First-principles data

Within DFT (PBEsol), Tl3Al3P3SbAs2 [P31m] (at 4 GPa) is found to have a relative volume variation of -5.601 %.